compound & space group & functional & E_form [eV per atom] \\
\hline
IrCo19Y4 & Cmmm & r²SCAN & -0.1 \\
Sc2Fe2CoO7 & P6_3mc & r²SCAN+U & -2.5 \\